DFT results

Formula  Space group  Case  Functional  Remark  Core-level Zn 2p binding-energy shift (relative to the perfect crystal) [eV]
InGaZnO4  P2/m  F on O's site, Ga and Zn ordered in rows, charge +1, on the O site with 1 Zn at 1.98 Å and 3 In at 2.15 to 2.17 Å, atom: Zn with 4 O at 1.94 to 2.15 Å and 1 F at 2.15 Å, 2.2 Å from the defect  HSE06 ΔSCF on r2SCAN geometries  such values missed their lab check, which had only other elements  0.58